1. MgScRhPt (F-43m): MS-B86bl (remark: doubtful: it includes the strain energy of another functional's geometry) formation energy per atom -0.94 eV per atom
2. Cu₁₄ZnIn (P4/mmm), neutral H in an interstitial position, 32-atom supercell: r²SCAN density of states N(E) averaged over approximately EF ± 0.4 eV 0.273 states/eV per atom